r2SCAN gives the Mössbauer signal from 155Gd nuclei in GdBiCu₂O₂S₂ (P4mm) an isomer shift δ at the Gd site referred to a source embedded in SmPd₃ of 0.53 mm/s, a signed quadrupole coupling constant (QCC) of Gd of 3.13 mm/s, a Vzz at the Gd nucleus of 7.12 ×10²¹ V/m² and a η of the EFG at Gd of 0.00.